Formula; Theory; ΔHf [eV atom⁻¹]
β-pyrochlore RbOs2O6; r²SCAN0; -1.2